First-principles data

compound  method  remark  distance to the closest Ti atom at the energetically most favorable site [Å]  elevation above the unadsorbed surface's outermost atom at the energetically lowest site [Å]  adatom spin moment magnitude (Hirshfeld) at the preferred adsorption site [μB]
one Ni atom adsorbed on the Ti(0001) slab with an applied equibiaxial tensile strain of 3%  PBEsol  the adatom is metastable, as it's lower once it enters or rearranges the surface  2.35  1.59  0.01